Computed values

compound, system, functional, remark, shortest bond length W-W [Å], longest bond length W-W [Å], bond length W-F (to the adsorbate) [Å]
pristine W(110), "surface W atom (bonded to 10 W, and to F of the adsorbate; 0.1 Å above the adsorbate-free surface's top heavy atom; one of 5 alike) beside reacted ClF3 (split into Cl (on W) and 3 × F (on W)), adsorbed at an areal density of 0.88/nm²", r2SCAN+rVV10, other products may be lower, 2.62, 3.20, 2.12